According to PBE0-D3(BJ)//ωB97X-D3(BJ), the product complex of the gas-phase protolysis Rh(Me-amd)(CO)2 + PH3 → Rh(PH2)(CO)2 + HMe-amd (singlet; HMe-amd: N,N'-dimethylacetamidine, Me-amd: N,N'-dimethylacetamidinate) (remark: not checked against measurements) has a ΔH_298 with respect to the isolated reactants of -83.0 kJ mol⁻¹.